{"compound": "the reaction HI* → H* + I* on Mo(110) precovered with 10.7 O per nm²", "system": "1.12 nm² cell", "method": "rev-vdW-DF2", "remark": "this method missed its lab check on clean surfaces' barriers; the layer has a lower arrangement that the search missed; the saddle is mainly another motion than the bond's breaking", "ETS − EIS, with the adsorbed reactant as initial state [eV]": 0.30}
{"compound": "cubic diamond (C)", "system": "substitutional Cu impurity, charge state -1, 2 unpaired electrons", "method": "GGA-PBEsol", "remark": "rough, as its spin state depends on the k-points", "smallest eigenvalue of the on-site force-constant matrix of Cu [eV/Å²]": 27.7, "Cu self-force constant in the principal direction of intermediate stiffness [eV/Å²]": 29.0, "on-site spring constant k_max of copper in the direction of greatest stiffness [eV/Å²]": 40.9}
{"compound": "unsupported 5-cation-layer ZrO2 (111) slab cleaved from the monoclinic P21/c phase", "system": "surface loading of 3 HCl for every 49 Å² of each face", "method": "r2SCAN+rVV10", "remark": "not checked against measurements", "average bond length in cation layer 1 from the surface (averaged over both surfaces) [Å]": 2.202, "average bond length in cation layer 2 from the surface (averaged over both surfaces) [Å]": 2.144, "average bond length in cation layer 3 from the surface (averaged over both surfaces) [Å]": 2.146}
{"compound": "H-transfer step from adsorbed CH3N(CH)CHCN(CH3)CH3 to the Co(0001) surface, CH3N(CH)CHCN(CH3)CH3* → CH3N(CH)CHCN(CH2)CH3* + H*", "method": "rev-vdW-DF2", "C–H distance in the transition state, breaking bond [Å]": 1.48, "modulus of the imaginary harmonic frequency of the transition structure on a rigid slab [cm^-1]": 1010, "net adsorbate charge at the transition state from Bader analysis [e]": -1.00, "ΔZPE‡ (forward) [eV]": -0.17}
{"compound": "polar Pca2₁ phase of ZrO2 with 6.25 cat.% Y and 6.25 cat.% Nb", "system": "coherent with the (001) plane of the polar phase at 0% biaxial strain, in its own most stable orientation, one SQS supercell (Zr28Y2Nb2O64)", "method": "r2SCAN+rVV10", "volume per cation [Å3]": 34.04, "average biaxial film stress σf (compressive negative) [GPa]": 0.0}
{"compound": "Si(100)-(2×1), with one Cl on each dimer atom", "system": "surface Si atom (bonded to 3 Si, and to Si of the adsorbate; 1.8 Å below the adsorbate-free surface's top heavy atom) beside reacted Si2H6 (split into ClH3Si (with Cl from the slab, with no bond to the surface) and SiH3 (on Si)), coverage 0.85 per nm²", "method": "PBEsol ΔSCF on r2SCAN+rVV10 geometries", "remark": "its lab check passed, but had no case like this; other products may be lower", "Si 2p3/2 core ionization energy (relative to the vacuum level of the surface with no adsorbate, calibrated using one experimental peak) [eV]": 105.00, "binding energy offset of the silicon 2p3/2 photoemission peak from the substrate's own peak [eV]": -0.01}
{"compound": "4H-CSi", "space_group": "P6_3mc", "system": "C vacancy complexed with a Ti-for-Si substitution, 4H polytype, charge -1, spin 1/2, on the hexagonal site of C and the quasi-cubic site of Si, about Cs symmetry, nucleus: Ti with 3 C at 2.07 to 2.19 Å and 1 Si at 2.63 Å, part of the defect and with the most spin", "method": "r2SCAN on HSE06 geometries", "remark": "transition-metal guests' couplings missed their lab check; much of the isotropic part may be the PAW potential's error; the orbital term is left out, and may be large; in a test radical the isotropic part was over 25% off the all-electron value", "isotropic hyperfine parameter a for ⁴⁷Ti [MHz]": -7.27}
{"compound": "HfO2 (amorphous, 6.7 surface OH per nm²)", "system": "Si atom (bonded to 2 N and 2 C) of intact adsorbed SiMe2(NMe2)2, areal coverage of 0.84 per square nanometer", "method": "PBEsol ΔSCF on r2SCAN+rVV10 geometries", "remark": "not checked against measurements; one small patch, and a learned potential made the glass", "change in Si 2p3/2 binding energy from that of Si bonded to 2 N and 2 C in bis(dimethylamino)dimethylsilane (BDMADMS) vapour [eV]": -0.44}
{"compound": "a-InGaZnO4 (low density, 5.24 g/cc)", "system": "O atom (of a hydroxyl; neighbours Ga at 1.96 Å (which has 4 O), Zn at 2.04 Å (5 O), In at 2.52 Å (6 O); H at 0.984 Å; 0.98 Å from the defect) at interstitial H (charge +1; as a hydroxyl; nearest metals Ga at 2.4 Å, Zn at 2.5 Å, In at 2.9 Å, Zn at 2.9 Å and Zn at 3.0 Å)", "method": "HSE06 on r2SCAN geometries", "remark": "such values missed their lab check; a learned potential made the glass; includes a lasting rearrangement of the glass", "¹⁷O C_Q [MHz]": -5.20, "electric-field-gradient (EFG) asymmetry η": 0.74}
{"compound": "Ir(111), with a quarter layer of O in fcc hollows (2×2)", "system": "reacted Si2H6 (split into HOSi (with O from the slab, on Ir), 4 × H (on Ir) and SiH (on Ir and O)), coverage 0.98 per nm²", "method": "r2SCAN on r2SCAN+rVV10 geometries", "remark": "other products may be lower", "post-adsorption work function φ [eV]": 5.22}
{"compound": "β-Si3N4(0001) with 6.0 OH and 6.0 NH per nm²", "system": "Mo(C6H6)2 adsorbed, 1.50 nm² cell", "method": "ωB97M-V//r2SCAN+rVV10", "remark": "not checked against measurements; a structure isn't fully relaxed; the slab has a lower form", "energy of molecular adsorption, with negative values meaning bound [eV]": -0.80}
{"compound": "gas-phase dissociation ZnMe(NMe2) → ZnMe + NMe2", "method": "PBE0-D3(BJ)//ωB97X-D3(BJ)", "remark": "not checked against measurements", "ΔE_diss(0 K) [eV]": 2.80}
{"compound": "Si nitride Si-N bond cleavage by H2F3⁻ (SiF3-NHSiH3 cluster, aqueous phase)", "system": "1 M etchant, 3 more waters treated explicitly, associative channel", "method": "PBE0-D3(BJ)/SMD//B3LYP-D4", "remark": "this method missed its lab check; the change with temperature is unreliable; ωB97M-V's Si-N barriers are far below those from measured etch rates", "log10(k_Eyring/s⁻¹) per bond at 80 °C with 1 mol/L etchant": 6.4}
{"compound": "gaseous OsBr4", "system": "name: osmium tetrabromide", "method": "PBE0-D3(BJ)//ωB97X-D3(BJ)", "remark": "a ground state's spin is unsure", "singlet–quintet electronic energy gap (E_quintet − E_singlet) [eV]": -0.02, "S–T gap E_triplet − E_singlet (without ZPVE) [eV]": 0.24}
{"compound": "isolated slab of 6 cation layers cleaved from bulk brookite TiO2 parallel to (001)", "system": "planes indexed using lattice constants 9.2, 5.4, 5.1 Å, after adsorption of 3 H2O on each face of the 50 Å² cell", "method": "r2SCAN+rVV10", "remark": "not checked against measurements", "mean cation–OH bond distance for 2-fold coordinated OH at the surface [Å]": 2.07, "mean Bader charge qB of surface OH species shared by 2 metal centres [e]": -0.64, "average metal–H2O bond length of surface μ_1-H2O [Å]": 2.17, "average q_Bader of surface H2O bound to 1 cation [e]": 0.03}
{"compound": "alpha-quartz SiO2", "space_group": "P3221", "system": "Re on Si's site, in its lowest form at each charge", "method": "HSE06", "remark": "not checked against measurements", "trace of the relaxation volume tensor for q = +1, EF at the VBM [Å3]": 6.2, "relaxation volume ΔV_rel of the +1 charge state, Fermi energy at the conduction band edge [Å3]": 23.0}